DFT results

We ran r2SCAN meta-GGA on CaSiF6 in R-3 (remark: doubtful: it relaxed to a cell whose proportions differ from the given one's by over 8%) and found that its onset of strong absorption (10 per μm) is 9.914 eV, its reflectance at 589 nm is 2.463 %, its refractive index at 589 nm is 1.372, its extinction coefficient at 589 nm is 0.000, its refractive index at 193 nm is 1.432 and its extinction coefficient at 193 nm is 0.000.